At the r2SCAN with HSE06 band edges level, a substitutional N impurity at the O site (N_O) in paralstonite Ba0.5Ca0.5CO3 (6g site at (0.19, 0.51, 0.64)) (remark: further charges may be stable) shows a (-1/0) acceptor level above the valence band of 2.67 eV and a (-1/0) acceptor level below the conduction band of 3.43 eV.

At the r2SCAN with HSE06 band edges level, F on S's site in Cu2HgSiS4 (Pmn21) (site 4b at 0.22 0.84 0.14) shows a (-1/+1) transition level above the valence band of 1.42 eV and a (-1/+1) transition level below the conduction band of 0.22 eV.

At the HSE06 hybrid DFT level, a substitutional S impurity at the N site (S_N) in Hf2ON2 (P1) (1a position with (x, y, z) = (0.5, 0.26, 0.03)) shows a (-1/+1) transition level above the valence band of 2.96 eV and a (-1/+1) transition level below the conduction band of 0.19 eV.

According to HSE06 hybrid DFT, Ga on Si's site next to interstitial Li in alpha-quartz SiO2 (P3221) (remark: Ga_Si–Li_i can rearrange into a lower defect) has a (0/+1) donor level above the valence band of 0.37 eV and a (0/+1) donor level below the conduction band of 7.42 eV.

According to r2SCAN+rVV10 with HSE06 band edges, a substitutional N impurity at the O site (N_O) in C11H10O3 (P2_1) (2a position with (x, y, z) = (0.21, 1.0, 0.91)) has a (-1/0) acceptor level above the valence band of 1.65 eV and a (-1/0) acceptor level below the conduction band of 1.00 eV.

According to HSE06 hybrid DFT, a substitutional Mg impurity at the Al site (Mg_Al) in ordered Ga0.875Al0.125Sb (F-43m) has a (-1/0) acceptor level above the valence band of 0.02 eV and a (-1/0) acceptor level below the conduction band of 0.91 eV.

At the r2SCAN+rVV10 with HSE06 band edges level, a vacancy on the Br sublattice (V_Br) in K2SeBr6 (potassium hexabromoselenate) (P4/mnc) (Wyckoff position 8h (0.21, 0.3, 0)) shows a (0/+1) donor level above the valence band of 1.23 eV, a (0/+1) donor level below the conduction band of 1.25 eV, a (-1/0) acceptor level above the valence band of 1.68 eV and a (-1/0) acceptor level below the conduction band of 0.80 eV.

At the DD-RSH-CAM level, a substitutional Al impurity at the Mg site (Al_Mg) in MgCu2SiSe2S2 (Fmm2) (remark: further charges may be stable) shows a (0/+1) donor level above the valence band of 2.39 eV, a (0/+1) donor level below the conduction band of 0.61 eV, a (-1/0) acceptor level above the valence band of 2.66 eV and a (-1/0) acceptor level below the conduction band of 0.34 eV.

At the r2SCAN with HSE06 band edges level, a substitutional S impurity at the As site (S_As) in MgAs4 (P4_12_12) (Wyckoff position 8b at (0.02, 0.9, 0.13)) shows a (0/+1) donor level above the valence band of 0.93 eV, a (0/+1) donor level below the conduction band of 0.54 eV, a (-1/0) acceptor level above the valence band of 1.29 eV and a (-1/0) acceptor level below the conduction band of 0.18 eV.

At the r2SCAN with HSE06 band edges level, a substitutional C impurity at the As site (C_As) in PtSi3As2 (P1) (1a position with (x, y, z) = (0.94, 0.56, 0.59)) shows a (-1/0) acceptor level above the valence band of 0.01 eV and a (-1/0) acceptor level below the conduction band of 0.75 eV.

At the r2SCAN meta-GGA level, a substitutional Ag impurity at the Zn site next to a H interstitial (Ag_Zn–H_i) in zinc-blende ZnS shows a (0/+1) donor level above the valence band of -0.04 eV and a (-2/0) transition level above the valence band of 2.48 eV.

At the r2SCAN with HSE06 band edges level, a substitutional O impurity at the P site (O_P) in ordered BeSnAs1.5P0.5 (C2) (remark: further charges may be stable) shows a (-1/+1) transition level above the valence band of 0.20 eV, a (-1/+1) transition level below the conduction band of 1.16 eV, a (-2/-1) double acceptor level above the valence band of 1.18 eV and a (-2/-1) double acceptor level below the conduction band of 0.18 eV.

At the DD-RSH-CAM level, antisite As on the Se sublattice (As_Se) in Al4CdAs4Se (R3m) (remark: further charges may be stable) shows a (-1/0) acceptor level above the valence band of 0.75 eV and a (-1/0) acceptor level below the conduction band of 1.67 eV.

According to HSE06 hybrid DFT, Si on As's site in BaZn2(AsO4)2 (P21/c) (site 4e at 0.06 0.09 0.74) (remark: further charges may be stable) has a (0/+1) donor level above the valence band of 0.58 eV, a (0/+1) donor level below the conduction band of 4.61 eV, a (-1/0) acceptor level above the valence band of 1.38 eV and a (-1/0) acceptor level below the conduction band of 3.82 eV.

According to HSE06 hybrid DFT, F on Se's site in Zn8TeSe7 (F-43m) (site 24g at 0.5 0.25 0.25) has a (-1/+1) transition level above the valence band of 1.80 eV and a (-1/+1) transition level below the conduction band of 0.33 eV.

At the DD-RSH-CAM level, a vacancy on the O sublattice (V_O) in Al2Ca4Si2O11 (C2) (4c lattice site at (0.22, 0.23, 0.99) in reduced coordinates) (remark: further charges may be stable) shows a (+1/+2) double donor level above the valence band of 4.97 eV, a (+1/+2) double donor level below the conduction band of 3.41 eV, a (0/+1) donor level above the valence band of 5.49 eV and a (0/+1) donor level below the conduction band of 2.89 eV.

According to HSE06 hybrid DFT, a vacancy on the O sublattice (V_O) in orthorhombic yttrium orthoaluminate (4c lattice site at (0.48, 0.25, 0.58) in reduced coordinates) (remark: further charges may be stable) has a (-2/-1) double acceptor level above the valence band of 6.79 eV and a (-2/-1) double acceptor level below the conduction band of 0.64 eV.

According to HSE06 hybrid DFT, a vacancy on the Ga sublattice (V_Ga) in AlGaO3 (Pna2_1) (4a position with (x, y, z) = (0.18, 0.84, 0.19)) has a (-2/-1) double acceptor level above the valence band of 1.66 eV, a (-2/-1) double acceptor level below the conduction band of 3.63 eV, a (-3/-2) triple acceptor level above the valence band of 2.43 eV and a (-3/-2) triple acceptor level below the conduction band of 2.85 eV.

According to r2SCAN+rVV10 with HSE06 band edges, a substitutional Zr impurity at the Dy site (Zr_Dy) in DyTlSe2 (R-3m) (remark: 4f levels left out) has a (0/+1) donor level above the valence band of 0.99 eV and a (0/+1) donor level below the conduction band of 0.71 eV.

According to HSE06 hybrid DFT, a vacancy on the Te sublattice (V_Te) in Bi3SbTe6 (P2_1/m) (crystallographic site 2e, x/a = 0.75, y/b = 0.25, z/c = 0.22) (remark: further charges may be stable) has a (0/+2) transition level above the valence band of 0.72 eV and a (0/+2) transition level below the conduction band of 0.23 eV.

According to r2SCAN+rVV10 with HSE06 band edges, Zn on Te's site in Zn3BeTe4 (P-43m) has a (+1/+2) double donor level above the valence band of 0.58 eV, a (+1/+2) double donor level below the conduction band of 2.20 eV, a (0/+1) donor level above the valence band of 0.77 eV, a (0/+1) donor level below the conduction band of 2.00 eV, a (-1/0) acceptor level above the valence band of 1.35 eV and a (-1/0) acceptor level below the conduction band of 1.43 eV.

According to r2SCAN with HSE06 band edges, antisite Cu on the Ge sublattice (Cu_Ge) in CuGePS (R3m) (remark: further charges may be stable) has a (-1/0) acceptor level above the valence band of 0.05 eV, a (-1/0) acceptor level below the conduction band of 0.59 eV, a (-2/-1) double acceptor level above the valence band of 0.23 eV, a (-2/-1) double acceptor level below the conduction band of 0.41 eV, a (-3/-2) triple acceptor level above the valence band of 0.59 eV and a (-3/-2) triple acceptor level below the conduction band of 0.05 eV.

At the r2SCAN with HSE06 band edges level, N vacancy in BaSi2O2N2 (Pbcn) shows a (-1/0) acceptor level above the valence band of 4.02 eV and a (-1/0) acceptor level below the conduction band of 0.42 eV.

According to DD-RSH-CAM, a substitutional C impurity at the Si site (C_Si) in ordered TiPtSn0.5Si0.5 (Pm) (1a position with (x, y, z) = (0.25, 0, 0.24)) (remark: further charges may be stable) has a (-1/0) acceptor level above the valence band of 0.63 eV, a (-1/0) acceptor level below the conduction band of 0.59 eV, a (-2/-1) double acceptor level above the valence band of 0.66 eV, a (-2/-1) double acceptor level below the conduction band of 0.56 eV, a (-3/-2) triple acceptor level above the valence band of 0.95 eV and a (-3/-2) triple acceptor level below the conduction band of 0.27 eV.

At the HSE06 hybrid DFT level, a substitutional Se impurity at the Br site (Se_Br) in IrTe6Br3 (R-3c) (remark: further charges may be stable) shows a (-1/0) acceptor level above the valence band of 0.54 eV and a (-1/0) acceptor level below the conduction band of 1.13 eV.

According to HSE06 hybrid DFT, interstitial H in Cd2ZnSe3 (Imm2) (remark: further charges may be stable) has a (-1/+1) transition level above the valence band of 1.68 eV and a (-1/+1) transition level below the conduction band of 0.03 eV.

According to DD-RSH-CAM, a H interstitial (H_i) in Ga7BN8 (Cm) has a (-1/+1) transition level above the valence band of 3.15 eV and a (-1/+1) transition level below the conduction band of 0.69 eV.

At the r2SCAN+rVV10 with HSE06 band edges level, a vacancy on the P sublattice (V_P) in monoclinic germanium phosphide (lattice site 4i, frac. coords [0.34, 0, 0.95]) (remark: further charges may be stable) shows a (-1/0) acceptor level above the valence band of 0.28 eV, a (-1/0) acceptor level below the conduction band of 0.83 eV, a (-2/-1) double acceptor level above the valence band of 0.90 eV and a (-2/-1) double acceptor level below the conduction band of 0.22 eV.

According to r2SCAN with HSE06 band edges, Al vacancy in InAlN2 (I-42d) has a (+2/+3) triple donor level above the valence band of 0.96 eV, a (+2/+3) triple donor level below the conduction band of 1.58 eV, a (+1/+2) double donor level above the valence band of 1.21 eV, a (+1/+2) double donor level below the conduction band of 1.32 eV, a (-2/-1) double acceptor level above the valence band of 2.29 eV and a (-2/-1) double acceptor level below the conduction band of 0.24 eV.

At the r2SCAN with HSE06 band edges level, Ge on Mg's site in Mg2GeS4 (Pnma) (site 4a at 0 0 0) (remark: further charges may be stable) shows a (+1/+2) double donor level above the valence band of 1.00 eV, a (+1/+2) double donor level below the conduction band of 2.50 eV, a (0/+1) donor level above the valence band of 1.37 eV and a (0/+1) donor level below the conduction band of 2.13 eV.

According to HSE06 hybrid DFT, a substitutional O impurity at the Sb site (O_Sb) in GaPt2Zr2Sb (I-42d) has a (-2/-1) double acceptor level above the valence band of 1.01 eV, a (-2/-1) double acceptor level below the conduction band of 0.39 eV, a (-3/-2) triple acceptor level above the valence band of 1.15 eV and a (-3/-2) triple acceptor level below the conduction band of 0.25 eV.

At the HSE06 hybrid DFT level, C on P's site in BeSiAsP (Cc) shows a (-1/0) acceptor level above the valence band of 0.05 eV and a (-1/0) acceptor level below the conduction band of 1.66 eV.